r²SCAN+rVV10 predicts that 3R-stacked bilayer WS₂ (AbA BcB) (-2% in-plane biaxial strain, sites labeled bottom to top, uppercase for anions and lowercase for cations) (remark: not checked against measurements) has a valence band maximum relative to the vacuum above (at Γ) of -5.720 eV, a share of the valence band maximum on layer 1 from the bottom of 47 %, a share of the valence band maximum on layer 2 from the bottom of 53 %, a conduction band minimum relative to the vacuum above (at 0.53 of the way from Γ to K) of -3.986 eV, a share of the conduction band minimum on layer 1 from the bottom of 58 % and a share of the conduction band minimum on layer 2 from the bottom of 42 %.
rev-vdW-DF2 with spin-orbit coupling gives 3L-MoS₂ with the stacking sequence AbA CaC AcA (site order: bottom to top, uppercase = anion) (remark: not checked against measurements) a valence band maximum relative to the vacuum above (at Γ) of -5.584 eV, a share of the valence band maximum on layer 1 from the bottom of 28 %, a share of the valence band maximum on layer 2 from the bottom of 57 %, a share of the valence band maximum on layer 3 from the bottom of 16 %, a conduction band minimum relative to the vacuum above (at 0.53 of the way from Γ to K) of -4.538 eV and a share of the conduction band minimum on layer 1 from the bottom of 18 %.
HSE06 on r²SCAN+rVV10 geometries predicts that a 5-layer stack of BN in Ab Ca Bc Ca Ac stacking (site order: bottom to top, uppercase = anion) (remark: not checked against measurements) has a valence band maximum relative to the vacuum above (at 0.98 of the way from Γ to K) of -6.556 eV, a share of the valence band maximum on layer 1 from the bottom of 0.00 %, a share of the valence band maximum on layer 2 from the bottom of 4 %, a share of the valence band maximum on layer 3 from the bottom of 93 %, a share of the valence band maximum on layer 4 from the bottom of 3 % and a share of the valence band maximum on layer 5 from the bottom of 0.00 %.
optB86b-vdW predicts that a 5-layer stack of WSe2 in AbA CaC BcB CbC BcB stacking (site order: bottom to top, uppercase = anion) (remark: not checked against measurements) has a valence band maximum relative to the vacuum above of -5.024 eV and a conduction band minimum relative to the vacuum above of -3.975 eV.